Calculated properties

Task: estimate the PBEsol ΔSCF on r2SCAN+rVV10 geometries result for a surface Al atom (bonded to F and 3 O; 1.6 Å below the adsorbate-free surface's top heavy atom) beside intact adsorbed EtSH on amorphous Al$_2$O$_3$ surface with F at an areal density of 7.2 atoms/nm² (adsorbed at a surface density of 0.90 × 10¹⁴ per cm²) (remark: its lab check passed, but had no case like this; one small patch, and a learned potential made the glass; the surface is metastable, as it has a lower form; its calibration, in a metal, may not carry over; a bond of the surface opens).
Answer: Al 2p3/2 binding energy (referenced to the vacuum level of the adsorbate-free surface, calibrated to one measured line) 80.83 eV

Q: What does PBEsol ΔSCF on r2SCAN+rVV10 geometries give for a surface Al atom (bonded to 3 N, and to Cl of the adsorbate; level with the adsorbate-free surface's top heavy atom; Al-N 1.84 to 1.94 Å, Al-adsorbate Cl 2.24 Å; one of 2 alike) beside intact adsorbed TiCl4 on clean AlN(10$\bar{1}$0) surface (adsorbed at a surface density of 1.08 × 10¹⁴ per cm²) (remark: its lab check passed, but had no case like this; partly dissociated, with a bond stretched by over 18%; its calibration, in a metal, may not carry over)?
A: The Al 2p3/2 binding energy (referenced to the vacuum level of the adsorbate-free surface, calibrated to one measured line) is 78.61 eV.

Task: estimate the RPBE ΔSCF on r2SCAN+rVV10 geometries result for a surface Al atom (bonded to 6 Ni and 4 Al, and to F of the adsorbate; 0.1 Å above the adsorbate-free surface's top heavy atom; Al-Ni 2.46 to 2.65 Å, Al-Al 2.75 to 2.99 Å, Al-adsorbate F 1.87 Å; one of 2 alike) beside reacted SF6 (split into F3S (on Ni) and 3 × F (on Al)) on clean NiAl(110) surface (adsorbed at a surface density of 1.08 × 10¹⁴ per cm²) (remark: its lab check passed, but had no case like this; its calibration, in a metal, may not carry over; other products may be lower).
Answer: Al 2p3/2 XPS peak position on a Fermi-referenced binding-energy scale calibrated with one measured line 72.93 eV

Task: estimate the r2SCAN ΔSCF on r2SCAN+rVV10 geometries result for an Al atom (in AlCl2; bonded to 2 Cl, and to 2 Ru of the surface) of reacted AlCl3 (split into AlCl2 (on Ru) and Cl (on Al and Ru)) on bare RuAl(110) (coverage 1.00 per nm²) (remark: its lab check passed, but had no case like this; its calibration, in a metal, may not carry over; other products may be lower).
Answer: Al 2p3/2 XPS peak position on a Fermi-referenced binding-energy scale calibrated with one measured line 73.34 eV